DFT results

MgHg3S2Se2 [Fmm2] by PET-OMat-S (machine-learned potential) (remark: without LO-TO splitting) -> ω_max(Γ) 314 1/cm